DFT results

crystal; symmetry; theory; remark; InAs–GaAs mixing energy (Fm-3m endmembers as reference) [meV per atom]
ordered In0.5Ga0.5As; P4/mmm; rSCAN; doubtful: it includes the strain energy of another functional's geometry; 41.18
ordered In0.75Ga0.25As; Pm-3m; MS-B86bl; doubtful: the cell and its end members may not have kept one structure; 30.84